Simulation summary

* ordered Hf₀.₅Zr₀.₅S₂ (P3̄m1), neutral S vacancy (VS) (site 4 of 4), supercell size: 36 atoms, reference: pure elements: LDA (remark: doubtful: it includes the strain energy of another functional's geometry) formation energy 3.8 eV
* Na3BiSe4 (I-43m), neutral Bi vacancy, 32-atom cell: PBEsol (remark: doubtful) total magnetization of the cell 0.046 μB, maximum atom-resolved spin moment 0.003 μB
* W2C (P-31m): rVV10 DOS near EF (about ±0.4 eV) 0.557 states/eV per atom
* Zr₂Ni (I4/mcm), (101) facet, 10.0 Å thick film: PBEsol specific surface energy 2.0 J m-2
* BiAs (C2/m), (100) facet, 7.2 Å thick film: PET-OMAD-S (machine-learned potential) specific surface energy 0.2 J m-2
* B₂NP (R3m), (112̄0) facet, 7.3 Å thick film: PBE specific surface energy 0.5 J m-2
* MgMnO₂ (C2/m), neutral Mn vacancy (VMn), supercell of 32 atoms: PBEsol total magnetization of the cell 7 μB, maximum atom-resolved spin moment 4.364 μB
* TaSi₄C₅ (P3m1), neutral C-on-Si antisite (CSi) (site 3 of 4), supercell size: 40 atoms, reference: pure elements: LDA (remark: doubtful: it includes the strain energy of another functional's geometry) formation energy 4.1 eV